Calculated properties

Nb₂CSi (Pmm2, #25), at the lattice parameters of W₂CSi
functional: HSE12+SOC
electronic density of states near the Fermi level (within about 0.2 eV): 0.443 states/eV per atom
mean Fermi speed: 4.084 10⁵ m/s

Pt₄Si₃Ge (Pm, #6), uniaxially strained by -3% along [001]
functional: WC
electronic density of states near the Fermi level (within about 0.2 eV): 0.238 states/eV per atom

NbWSe4 (P2/m)
functional: DFT-PBEsol
electronic density of states near the Fermi level (within about 0.2 eV): 0.508 states/eV per atom

BaCa (Cmmm)
functional: DFT-PBEsol
electronic density of states near the Fermi level (within about 0.2 eV): 1.200 states/eV per atom
mean Fermi speed: 3.035 10⁵ m/s
Drude plasma energy ħω_p averaged over directions: 2.756 eV

YZrPd₂Sb₂ (P3̄m1, #164)
functional: DFT (LDA)
electronic density of states near the Fermi level (within about 0.2 eV): 0.626 states/eV per atom

TiPdGe (P6̄2m, #189)
functional: DFT (LDA)
electronic density of states near the Fermi level (within about 0.2 eV): 0.564 states/eV per atom

SrPdCuGe₂ (I4̄m2, #119), under 8 GPa
functional: DFT-r2SCAN
electronic density of states near the Fermi level (within about 0.2 eV): 0.431 states/eV per atom

SrNiBr6 (R-3m)
functional: MVS
electronic density of states near the Fermi level (within about 0.2 eV): 0.318 states/eV per atom

Sc₄Ga₂N (I4/mmm, #139)
functional: DFT (LDA)
electronic density of states near the Fermi level (within about 0.2 eV): 0.579 states/eV per atom

CoMn3Ni4 (P4/mmm), +2.4% uniaxial strain along [110], other dimensions held
functional: BLYP
remark: not the ground state
electronic density of states near the Fermi level (within about 0.2 eV): 1.334 states/eV per atom
spin polarization around the Fermi energy: 14.70 %
highest spin moment of any atom: 1.723 Bohr magnetons

MoP (P6̄m2, #187), (0001)-plane biaxial strain: +1.5%, cell clamped out of plane
functional: optB88-vdW
electronic density of states near the Fermi level (within about 0.2 eV): 0.461 states/eV per atom
mean Fermi speed: 5.413 10⁵ m/s
Drude plasma energy ħω_p averaged over directions: 5.103 eV
unscreened plasma energy in the basal plane: 4.843 eV
ħω_p,c: 5.585 eV
direction-averaged ρλ: 11.58 10⁻¹⁶ Ω m²

AuLi₄ (I4/mmm, #139)
functional: r²SCAN+SOC
electronic density of states near the Fermi level (within about 0.2 eV): 0.333 states/eV per atom

Hf₂SSe₂Te (P3m1, #156), at the lattice parameters of Ge₂SSe₂Te
functional: DFT-HSE06
electronic density of states near the Fermi level (within about 0.2 eV): 0.178 states/eV per atom

HfTaV₂C₄ (Cmmm, #65)
functional: DFT-r2SCAN
electronic density of states near the Fermi level (within about 0.2 eV): 0.486 states/eV per atom

LaAuGa₂ (R3̄m, #166)
functional: DFT-r2SCAN
electronic density of states near the Fermi level (within about 0.2 eV): 0.427 states/eV per atom
mean Fermi speed: 6.146 10⁵ m/s

La₄Ga₄SeS (C2/m, #12)
functional: DFT-r2SCAN
electronic density of states near the Fermi level (within about 0.2 eV): 0.326 states/eV per atom

LaAuPdIn (R3m)
functional: DFT-PBEsol
electronic density of states near the Fermi level (within about 0.2 eV): 0.614 states/eV per atom
mean Fermi speed: 5.444 10⁵ m/s
shear modulus (VRH average): 27.66 GPa
Hill Young's modulus E_H: 74.51 GPa
elastic stiffness c11: 136.3 GPa
elastic stiffness c12: 84.21 GPa

SrCuPb (P6₃/mmc, #194)
functional: DFT (LDA)
electronic density of states near the Fermi level (within about 0.2 eV): 0.855 states/eV per atom

Hf₂MoNi (P4/mmm, #123), at the lattice parameters of Hf₂MoPd
functional: vdW-DF3-opt1
electronic density of states near the Fermi level (within about 0.2 eV): 0.876 states/eV per atom
mean Fermi speed: 3.533 10⁵ m/s

SrAuCuGe₂ (I4̄m2, #119), +2.25% (001) biaxial strain
functional: MS-B86bl
electronic density of states near the Fermi level (within about 0.2 eV): 0.323 states/eV per atom
E_strain: 6.438 meV/atom
⟨σ_∥⟩ (tension positive): 2.503 GPa

PbGeSi3 (R3m)
functional: DFT-r2SCAN
electronic density of states near the Fermi level (within about 0.2 eV): 0.120 states/eV per atom

Mg₄IrCu (I422, #97), under 5 GPa
functional: AM05
electronic density of states near the Fermi level (within about 0.2 eV): 0.222 states/eV per atom

IrPtAl₂ (Cmme, #67), at the lattice parameters of IrCuAl₂
functional: HSE12+SOC
electronic density of states near the Fermi level (within about 0.2 eV): 0.282 states/eV per atom

Re₃Ru₅ (P6̄m2, #187)
functional: DFT-PBEsol
electronic density of states near the Fermi level (within about 0.2 eV): 0.724 states/eV per atom
shear modulus (VRH average): 216.1 GPa
Hill Young's modulus E_H: 541.7 GPa
elastic stiffness c11: 644.5 GPa
elastic stiffness c12: 241.7 GPa
elastic stiffness c13: 201.4 GPa

Ca2AlO4 (I4/mmm)
functional: DFT-HSE06
electronic density of states near the Fermi level (within about 0.2 eV): 0.669 states/eV per atom

CoNiSi₂ (Pmn2₁, #31)
functional: rSCAN
electronic density of states near the Fermi level (within about 0.2 eV): 0.306 states/eV per atom

IrSn₂ (I4/mcm, #140), at the lattice parameters of CoSn₂
functional: r²SCAN+rVV10
electronic density of states near the Fermi level (within about 0.2 eV): 0.271 states/eV per atom

Ir₂RhAl₃ (Cmmm, #65)
functional: DFT-PBEsol
electronic density of states near the Fermi level (within about 0.2 eV): 0.330 states/eV per atom
shear modulus (VRH average): 113.5 GPa
Hill Young's modulus E_H: 293.4 GPa
VRH Poisson's ratio: 0.292
longitudinal acoustic velocity (polycrystalline average): 5.714 km/s
v_t (polycrystal): 3.097 km/s

Mn5Fe (P-62m), +3.38% shear strain between [11-20] and [1-100]
functional: DFT-r2SCAN
electronic density of states near the Fermi level (within about 0.2 eV): 1.201 states/eV per atom
E_strain: 4.547 meV/atom
tangential stress: 3.877 GPa

Nb₈Mn (I4/mmm, #139)
functional: DFT-HSE06
electronic density of states near the Fermi level (within about 0.2 eV): 0.933 states/eV per atom

Pt2Ge (I4/mmm)
functional: DFT (LDA)
electronic density of states near the Fermi level (within about 0.2 eV): 0.262 states/eV per atom
mean Fermi speed: 10.54 10⁵ m/s

Ti3Nb2Au (P4/mmm)
functional: LDA (VWN)
electronic density of states near the Fermi level (within about 0.2 eV): 1.334 states/eV per atom